Simulation summary

| crystal | system | theory | remark | r(O-C) [Å] | oxygen–silicon bond distance to the surface [Å] | z coordinate relative to the highest non-hydrogen atom of the slab without adsorbate [Å] |
|---|---|---|---|---|---|---|
| dried amorphous SiO2, with strained, exposed Si and 1.4 free OH per nm² | O atom (in C2H3O2; bonded to C, and to Si of the surface) of reacted acetic acid (split into C2H3O2 (on Si) and H (on O)), coverage 0.69 per nm² | r2SCAN+rVV10 | one small patch, and a learned potential made the glass; the surface is metastable, as it has a lower form; other products may be lower | 1.36 | 1.66 | 0.5 |